LuScO3 (lutetium scandate) in P3m1, No. 156 by SevenNet-l3i5 (machine-learned potential) → lowest optical phonon at the zone centre (negative if imaginary) 138.4 cm⁻¹
ordered NbMoS1.5Se2.5 in P3m1, No. 156 by GFN1-xTB (tight binding) → lowest optical phonon at the zone centre (negative if imaginary) -27.54 cm⁻¹
Bi1 K6 O8 Sb1 in P2, No. 3 by MACE-MPA-0 (machine-learned potential) → lowest optical phonon at the zone centre (negative if imaginary) -29.87 cm⁻¹
CoSO4 (cobalt sulphate) in Cmcm, No. 63 by DFT-PBE (remark: doubtful) → lowest optical phonon at the zone centre (negative if imaginary) 95.91 cm⁻¹